First-principles data

According to PBEsol ΔSCF on r²SCAN+rVV10 geometries, a surface Al atom (bonded to 3 O, and to O of the adsorbate; 0.2 Å below the adsorbate-free surface's top heavy atom) beside intact adsorbed EtOH on bare a-Al2O3 (adsorbate coverage of 0.90 per nm²) (remark: one small patch, and a learned potential made the glass; at best metastable, as a reacted form is lower) has an E_B(Al 2p3/2) − E_B(substrate Al 2p3/2) of -0.42 eV.
According to PBEsol ΔSCF on r²SCAN+rVV10 geometries, a surface Al atom (bonded to 3 N, and to N of the adsorbate; 0.1 Å above the adsorbate-free surface's top heavy atom) beside reacted HfCp(NMe2)3 (split into C9H17HfN2 (on Al and N) and C2H6N (on Al)) on bare AlN(10-10) (coverage 0.59 per nm²) (remark: its lab check passed, but had no case like this; other products may be lower) has an E_B(Al 2p3/2) − E_B(substrate Al 2p3/2) of -0.27 eV.